Relaxed structures from a DFT study of Ti on Si's site at the perfect screw dislocation in Si (Fd-3m)

They can include metastable forms and reference structures, such as a clean host or a free molecule. Learned potentials proposed many of the starting structures, and made any amorphous part.

The defect in the dipole's cell (Si575Ti, charge -1, net moment 1 μB), relaxed in r2SCAN:
576
Lattice="20.3435 -18.8596 1.9249 19.8426 18.8596 -1.9245 0 0 15.3992" pbc="T T T"
Si 28.895 9.803 -0.958
Si 13.28 8.982 -0.7
Si 26.665 9.049 -0.739
Si 13.277 6.623 -0.631
Si 15.505 9.777 -0.555
Si 24.415 13.002 -0.577
Si 17.764 5.876 -0.466
Si 24.445 5.914 -0.542
Si 19.983 6.681 -0.457
Si 19.975 9.037 -0.497
Si 22.198 9.84 -0.54
Si 15.503 12.134 -0.52
Si 22.191 12.199 -0.485
Si 17.722 12.934 -0.443
Si 17.791 3.521 -0.326
Si 17.701 15.29 -0.307
Si 19.912 16.103 -0.286
Si 13.567 -0.453 0.048
Si 26.734 -0.382 0.04
Si 15.731 0.364 -0.032
Si 39.043 0.384 0.014
Si 19.839 18.455 -0.037
Si 5.593 0.443 0.085
Si 32.37 0.275 0.181
Si 24.659 -3.504 0.388
Si 13.502 -2.813 0.36
Si 5.486 2.789 0.362
Si 34.526 3.487 0.414
Si 26.888 -2.711 0.524
Si 11.317 -3.705 0.645
Si 28.935 0.249 0.553
Si 32.316 2.652 0.574
Si 7.717 3.517 0.608
Si 11.306 -6.025 0.72
Si 7.712 5.894 0.7
Si 29.16 -6.62 0.816
Si 30.019 6.637 0.84
Si 30.02 9.003 0.917
Si 9.056 -6.696 1.043
Si 9.926 6.669 1.042
Si 9.927 9.037 0.956
Si 31.353 -5.78 1.139
Si 31.315 -3.363 1.148
Si 27.789 5.886 1.113
Si 27.797 3.527 1.157
Si 12.156 9.803 1.169
Si 25.551 9.837 1.227
Si 12.202 2.681 1.347
Si 14.408 5.849 1.338
Si 25.547 12.204 1.297
Si 6.763 -2.667 1.38
Si 16.632 6.646 1.434
Si 23.328 6.698 1.393
Si 16.627 9.002 1.385
Si 23.322 9.056 1.366
Si 18.848 9.805 1.428
Si 14.381 12.917 1.394
Si 4.545 -3.493 1.502
Si 33.581 -2.794 1.54
Si 25.575 2.758 1.509
Si 14.423 3.49 1.487
Si 21.106 5.9 1.474
Si 18.84 12.16 1.475
Si 21.058 12.965 1.464
Si 10.282 -0.55 1.605
Si 18.915 2.734 1.631
Si 21.129 3.543 1.604
Si 21.03 15.32 1.609
Si 25.512 0.41 1.846
Si 16.778 -0.432 1.95
Si 23.341 -0.392 1.914
Si 2.189 0.414 1.912
Si 12.401 0.355 1.881
Si 18.986 0.383 1.895
Si 33.595 -0.465 1.966
Si 6.673 -0.341 2.032
Si 35.776 0.374 1.97
Si 19.154 -16.123 2.191
Si 21.366 -15.307 2.208
Si 21.282 -3.542 2.203
Si 16.829 -2.786 2.183
Si 23.495 -2.731 2.247
Si 21.349 -12.951 2.336
Si 19.091 -6.7 2.337
Si 21.31 -5.895 2.345
Si 14.617 -3.593 2.289
Si 35.666 2.717 2.286
Si 4.359 3.575 2.288
Si 16.886 -12.216 2.381
Si 23.567 -12.145 2.409
Si 16.879 -9.859 2.427
Si 23.57 -9.786 2.438
Si 19.1 -9.055 2.382
Si 14.629 -5.95 2.42
Si 14.663 -13.016 2.478
Si 25.799 -6.62 2.508
Si 10.153 -2.776 2.513
Si 12.41 -9.104 2.624
Si 25.79 -8.976 2.573
Si 12.414 -6.752 2.631
Si 28.058 -3.483 2.575
Si 31.158 3.484 2.583
Si 28.037 -5.85 2.693
Si 8.812 2.87 2.655
Si 31.151 5.844 2.708
Si 8.707 0.563 2.933
Si 28.897 9.812 2.893
Si 7.936 -5.873 3.034
Si 28.777 0.52 2.968
Si 11.057 5.858 3.035
Si 32.495 -6.693 3.067
Si 28.911 2.839 3.072
Si 26.679 6.661 3.101
Si 13.274 9.011 3.144
Si 26.673 9.031 3.113
Si 7.945 -3.503 3.156
Si 30.277 -2.749 3.19
Si 11.06 3.49 3.179
Si 13.281 6.647 3.217
Si 24.446 5.915 3.31
Si 15.505 9.78 3.294
Si 22.195 9.833 3.306
Si 15.499 12.135 3.328
Si 24.411 12.992 3.261
Si 24.463 3.561 3.432
Si 17.756 5.868 3.381
Si 19.978 6.674 3.389
Si 19.972 9.031 3.351
Si 22.188 12.191 3.362
Si 17.719 12.937 3.408
Si 34.712 -3.591 3.453
Si 3.396 -2.722 3.485
Si 15.561 2.702 3.471
Si 22.247 2.761 3.548
Si 17.779 3.512 3.518
Si 17.696 15.293 3.547
Si 36.927 -2.785 3.561
Si 19.908 16.104 3.571
Si 3.236 -0.381 3.827
Si 20.092 -0.406 3.85
Si 26.725 -0.36 3.76
Si 36.913 -0.434 3.836
Si 15.602 0.358 3.825
Si 22.28 0.412 3.818
Si 13.377 -0.459 3.929
Si 5.402 0.435 3.903
Si 32.515 0.363 3.937
Si 39.107 0.385 3.865
Si 19.845 18.454 3.857
Si 22.493 -16.095 4.107
Si 17.95 -3.571 4.123
Si 20.161 -2.757 4.097
Si 18.039 -15.338 4.153
Si 24.635 -3.495 4.237
Si 13.488 -2.805 4.208
Si 30.405 -0.57 4.204
Si 5.47 2.794 4.214
Si 18.014 -12.983 4.285
Si 24.688 -12.93 4.336
Si 20.232 -12.178 4.272
Si 20.224 -9.821 4.31
Si 22.446 -9.017 4.349
Si 15.755 -6.729 4.333
Si 22.439 -6.66 4.296
Si 17.972 -5.926 4.255
Si 34.527 3.492 4.271
Si 13.539 -12.243 4.446
Si 15.757 -9.085 4.368
Si 24.661 -5.854 4.39
Si 26.856 -2.684 4.358
Si 32.306 2.689 4.419
Si 26.911 -12.146 4.505
Si 13.538 -9.891 4.506
Si 26.913 -9.791 4.515
Si 11.257 -3.532 4.459
Si 7.655 3.686 4.495
Si 11.265 -5.908 4.555
Si 7.669 6.005 4.568
Si 29.152 -6.68 4.682
Si 30.018 6.651 4.693
Si 29.143 -9.038 4.758
Si 9.93 9.027 4.815
Si 30.02 9.012 4.766
Si 9.051 -6.681 4.899
Si 9.922 6.67 4.891
Si 31.405 -6.015 5.004
Si 27.797 5.888 5.011
Si 31.417 -3.697 5.063
Si 27.798 3.524 5.09
Si 12.163 9.77 5.055
Si 25.541 9.847 5.064
Si 25.536 12.207 5.143
Si 6.772 -2.699 5.201
Si 12.212 2.653 5.226
Si 14.404 5.844 5.188
Si 23.32 6.701 5.24
Si 16.626 8.999 5.235
Si 23.317 9.057 5.214
Si 4.551 -3.509 5.341
Si 14.431 3.478 5.342
Si 21.099 5.903 5.321
Si 16.632 6.641 5.285
Si 18.849 9.803 5.277
Si 18.842 12.161 5.324
Si 14.387 12.906 5.253
Si 21.064 12.967 5.313
Si 33.602 -2.816 5.39
Si 25.572 2.781 5.368
Si 8.685 0.533 5.456
Si 18.907 2.736 5.476
Si 21.12 3.548 5.45
Si 21.038 15.325 5.458
Si 6.566 -0.374 5.738
Si 18.962 0.384 5.723
Si 25.633 0.436 5.668
Si 33.666 -0.462 5.762
Si 16.773 -0.433 5.754
Si 23.423 -0.378 5.757
Si 2.204 0.412 5.821
Si 35.831 0.358 5.804
Si 12.3 0.326 5.876
Si 19.169 -16.124 6.04
Si 16.823 -2.785 6.024
Si 21.379 -15.314 6.057
Si 14.613 -3.595 6.135
Si 21.283 -3.533 6.057
Si 23.497 -2.72 6.104
Si 35.677 2.699 6.127
Si 4.357 3.574 6.146
Si 21.356 -12.958 6.186
Si 16.887 -12.211 6.233
Si 19.1 -9.051 6.235
Si 19.092 -6.695 6.191
Si 21.311 -5.889 6.198
Si 14.665 -13.013 6.334
Si 23.574 -12.154 6.26
Si 16.879 -9.855 6.28
Si 23.567 -9.799 6.289
Si 14.631 -5.95 6.262
Si 12.407 -9.09 6.449
Si 25.793 -9.017 6.418
Si 12.408 -6.734 6.434
Si 25.786 -6.655 6.353
Si 28.005 -3.511 6.395
Si 8.819 2.757 6.364
Si 31.126 3.478 6.447
Si 28.012 -5.875 6.537
Si 10.163 -2.885 6.506
Si 31.138 5.846 6.558
Si 30.368 -0.596 6.684
Si 28.893 9.811 6.744
Si 10.265 -0.578 6.781
Si 7.92 -5.871 6.891
Si 30.256 -2.905 6.909
Si 11.041 5.852 6.884
Si 26.651 6.725 6.94
Si 32.511 -6.743 6.985
Si 7.916 -3.504 7.034
Si 28.9 2.768 7.02
Si 11.028 3.482 7.004
Si 13.28 8.979 7.012
Si 26.657 9.071 6.956
Si 13.277 6.621 7.073
Si 15.505 9.771 7.146
Si 24.417 12.997 7.117
Si 17.764 5.876 7.234
Si 24.436 5.926 7.158
Si 19.985 6.679 7.243
Si 19.976 9.036 7.203
Si 22.2 9.837 7.158
Si 15.502 12.127 7.185
Si 22.192 12.196 7.214
Si 34.715 -3.601 7.311
Si 3.413 -2.724 7.329
Si 15.58 2.711 7.33
Si 24.446 3.573 7.285
Si 17.721 12.932 7.26
Si 36.923 -2.789 7.421
Si 22.234 2.766 7.393
Si 17.794 3.522 7.375
Si 17.696 15.288 7.401
Si 19.908 16.102 7.419
Si 32.386 0.302 7.629
Si 22.265 0.413 7.633
Si 13.569 -0.451 7.749
Si 3.368 -0.38 7.697
Si 20.066 -0.404 7.683
Si 26.628 -0.384 7.683
Si 36.87 -0.442 7.715
Si 15.734 0.367 7.671
Si 39.058 0.381 7.731
Si 19.83 18.452 7.686
Si 5.593 0.44 7.79
Si 20.151 -2.754 7.946
Si 28.738 0.551 7.892
Si 22.489 -16.093 7.972
Si 18.043 -15.341 7.998
Si 17.94 -3.565 7.971
Si 18.015 -12.987 8.132
Si 20.233 -12.18 8.118
Si 22.436 -6.665 8.145
Si 17.965 -5.921 8.106
Si 24.634 -3.508 8.084
Si 13.504 -2.811 8.06
Si 5.484 2.786 8.065
Si 34.52 3.464 8.104
Si 24.69 -12.93 8.198
Si 20.224 -9.825 8.158
Si 15.753 -9.083 8.219
Si 22.444 -9.021 8.198
Si 15.746 -6.726 8.185
Si 24.657 -5.866 8.236
Si 26.853 -2.705 8.221
Si 32.302 2.637 8.229
Si 13.527 -12.231 8.295
Si 11.319 -3.702 8.345
Si 7.716 3.513 8.311
Si 26.905 -12.129 8.404
Si 13.525 -9.867 8.353
Si 26.908 -9.78 8.394
Si 11.307 -6.021 8.42
Si 7.711 5.889 8.405
Si 29.143 -6.676 8.531
Si 30.019 6.661 8.548
Si 29.143 -9.036 8.612
Si 30.025 9.021 8.621
Si 9.056 -6.69 8.744
Si 9.925 6.661 8.748
Si 9.925 9.027 8.67
Si 27.763 6 8.847
Si 31.37 -5.936 8.862
Si 31.365 -3.583 8.923
Si 27.749 3.682 8.904
Si 12.156 9.784 8.897
Si 25.548 9.847 8.93
Si 12.203 2.682 9.049
Si 14.408 5.851 9.044
Si 25.546 12.21 8.997
Si 6.764 -2.669 9.08
Si 16.634 6.646 9.135
Si 23.326 6.704 9.098
Si 16.627 9.002 9.088
Si 23.321 9.061 9.068
Si 18.85 9.804 9.129
Si 14.378 12.911 9.098
Si 4.547 -3.497 9.2
Si 33.582 -2.825 9.235
Si 25.565 2.793 9.209
Si 14.424 3.492 9.19
Si 21.106 5.901 9.177
Si 18.84 12.159 9.177
Si 21.059 12.963 9.164
Si 10.284 -0.549 9.304
Si 18.918 2.735 9.336
Si 21.132 3.545 9.312
Si 21.029 15.318 9.31
Si 25.486 0.438 9.526
Si 33.466 -0.488 9.569
Si 23.325 -0.381 9.607
Si 35.685 0.342 9.644
Si 2.183 0.412 9.624
Si 12.403 0.357 9.583
Si 18.99 0.385 9.609
Si 16.782 -0.429 9.656
Si 6.675 -0.342 9.734
Si 19.156 -16.126 9.895
Si 21.367 -15.309 9.912
Si 21.279 -3.539 9.904
Si 16.832 -2.783 9.886
Si 23.488 -2.721 9.946
Si 21.347 -12.954 10.039
Si 19.09 -6.701 10.038
Si 21.309 -5.893 10.047
Si 14.62 -3.589 9.991
Si 35.646 2.689 9.98
Si 4.358 3.576 9.991
Si 16.882 -12.223 10.08
Si 23.565 -12.149 10.111
Si 16.876 -9.864 10.127
Si 23.564 -9.792 10.14
Si 19.098 -9.058 10.083
Si 14.632 -5.945 10.122
Si 14.658 -13.031 10.171
Si 25.786 -6.633 10.207
Si 10.154 -2.773 10.213
Si 12.415 -9.093 10.325
Si 25.783 -8.985 10.274
Si 12.418 -6.744 10.332
Si 28.02 -3.51 10.257
Si 31.155 3.467 10.264
Si 28.019 -5.87 10.391
Si 28.783 0.56 10.352
Si 8.812 2.87 10.357
Si 31.158 5.834 10.398
Si 8.709 0.563 10.634
Si 28.897 9.821 10.6
Si 7.936 -5.871 10.735
Si 28.906 2.849 10.73
Si 11.058 5.857 10.741
Si 32.496 -6.719 10.824
Si 30.248 -2.845 10.828
Si 26.667 6.713 10.834
Si 26.666 9.068 10.832
Si 7.947 -3.501 10.856
Si 11.06 3.489 10.882
Si 13.282 6.646 10.928
Si 13.275 9.01 10.865
Si 24.445 5.925 11.019
Si 15.506 9.783 10.997
Si 22.195 9.834 11.009
Si 15.498 12.138 11.033
Si 24.412 12.992 10.964
Si 24.47 3.571 11.146
Si 17.757 5.869 11.084
Si 19.979 6.675 11.092
Si 19.973 9.031 11.052
Si 22.189 12.191 11.063
Si 17.718 12.94 11.109
Si 34.7 -3.597 11.165
Si 3.396 -2.725 11.185
Si 15.564 2.701 11.172
Si 17.782 3.513 11.222
Si 17.69 15.296 11.247
Si 36.91 -2.786 11.266
Si 22.256 2.764 11.257
Si 19.903 16.105 11.269
Si 26.784 -0.324 11.372
Si 3.241 -0.383 11.53
Si 36.819 -0.436 11.544
Si 15.604 0.358 11.529
Si 22.312 0.415 11.538
Si 19.827 18.456 11.544
Si 30.245 -0.656 11.64
Si 13.379 -0.458 11.631
Si 20.116 -0.401 11.562
Si 32.4 0.286 11.605
Si 5.405 0.436 11.604
Si 39.043 0.378 11.57
Si 22.491 -16.096 11.812
Si 17.955 -3.568 11.825
Si 20.168 -2.753 11.802
Si 18.022 -15.353 11.852
Si 24.652 -3.472 11.926
Si 13.49 -2.803 11.909
Si 5.472 2.796 11.915
Si 18.006 -12.994 11.984
Si 24.688 -12.928 12.039
Si 20.226 -12.181 11.973
Si 20.224 -9.822 12.011
Si 15.757 -6.728 12.034
Si 22.446 -6.652 11.996
Si 17.975 -5.924 11.957
Si 26.87 -2.64 12.043
Si 34.505 3.461 11.967
Si 13.54 -12.247 12.139
Si 15.758 -9.086 12.068
Si 22.447 -9.012 12.05
Si 24.669 -5.835 12.088
Si 32.281 2.63 12.1
Si 26.911 -12.142 12.207
Si 13.541 -9.893 12.204
Si 26.914 -9.785 12.217
Si 11.258 -3.528 12.16
Si 7.657 3.69 12.196
Si 11.267 -5.903 12.256
Si 7.672 6.01 12.268
Si 29.146 -6.665 12.389
Si 30.03 6.64 12.387
Si 29.14 -9.025 12.463
Si 9.931 9.04 12.516
Si 30.025 9.005 12.465
Si 9.053 -6.675 12.602
Si 9.923 6.68 12.592
Si 31.378 -5.949 12.727
Si 27.811 5.877 12.704
Si 31.345 -3.612 12.82
Si 27.841 3.505 12.779
Si 12.155 9.806 12.762
Si 25.538 9.857 12.783
Si 6.773 -2.699 12.901
Si 12.212 2.652 12.926
Si 14.407 5.839 12.89
Si 23.32 6.702 12.947
Si 16.627 9.001 12.935
Si 23.317 9.059 12.919
Si 25.535 12.213 12.853
Si 4.553 -3.509 13.041
Si 14.431 3.475 13.043
Si 21.1 5.903 13.025
Si 16.632 6.642 12.985
Si 18.851 9.805 12.977
Si 18.844 12.163 13.022
Si 14.381 12.919 12.954
Si 21.065 12.969 13.012
Si 33.569 -2.829 13.091
Si 25.609 2.782 13.07
Si 8.688 0.533 13.155
Si 18.91 2.735 13.179
Si 21.123 3.548 13.155
Si 21.039 15.326 13.154
Si 6.57 -0.374 13.437
Si 18.971 0.383 13.428
Si 25.759 0.441 13.363
Si 33.502 -0.496 13.515
Si 16.78 -0.434 13.456
Si 23.512 -0.367 13.465
Si 35.703 0.35 13.519
Si 2.193 0.414 13.513
Si 12.297 0.325 13.576
Si 19.155 -16.129 13.741
Si 16.825 -2.785 13.725
Si 21.371 -15.314 13.757
Si 14.615 -3.595 13.835
Si 21.301 -3.526 13.759
Si 23.523 -2.712 13.805
Si 35.652 2.695 13.834
Si 4.358 3.58 13.844
Si 21.357 -12.955 13.886
Si 16.876 -12.224 13.931
Si 19.098 -9.053 13.935
Si 19.096 -6.695 13.891
Si 21.317 -5.884 13.898
Si 14.653 -13.034 14.029
Si 23.577 -12.143 13.96
Si 16.876 -9.863 13.979
Si 23.58 -9.781 13.988
Si 14.632 -5.95 13.962
Ti 30.467 0.3 14.046
Si 12.41 -9.093 14.146
Si 25.809 -8.98 14.116
Si 12.409 -6.735 14.133
Si 25.82 -6.606 14.051
Si 28.096 -3.379 14.069
Si 8.82 2.758 14.062
Si 31.152 3.449 14.147
Si 28.046 -5.774 14.23
Si 10.162 -2.884 14.206
Si 31.147 5.829 14.253
Si 30.264 -2.365 14.517
Si 10.264 -0.578 14.482
Si 7.919 -5.869 14.594
Si 28.973 2.573 14.632
Si 11.041 5.854 14.58
Si 26.667 6.694 14.64
Si 32.491 -6.693 14.696
Si 7.915 -3.502 14.735
Si 11.028 3.484 14.702
Si 34.705 -3.59 15.012
Si 3.414 -2.723 15.027
Si 15.579 2.707 15.028
Si 24.462 3.559 14.984
Si 36.915 -2.784 15.119
Si 22.246 2.761 15.094
Si 22.303 0.409 15.327
Si 3.369 -0.378 15.386
Si 20.09 -0.404 15.379
Si 36.846 -0.435 15.393
Si 20.159 -2.755 15.644
Si 22.489 -16.091 15.668
Si 18.026 -15.35 15.698
Si 17.945 -3.565 15.67
Si 18.008 -12.993 15.831
Si 20.228 -12.183 15.816
Si 22.444 -6.662 15.844
Si 17.966 -5.921 15.805
Si 24.695 -12.921 15.895
Si 20.225 -9.826 15.856
Si 15.752 -9.086 15.918
Si 22.446 -9.018 15.896
Si 15.747 -6.728 15.884
Si 24.667 -5.859 15.935
Si 13.531 -12.24 15.992
Si 26.91 -12.112 16.101
Si 13.524 -9.874 16.05
Si 26.919 -9.756 16.089
Si 29.152 -8.995 16.305
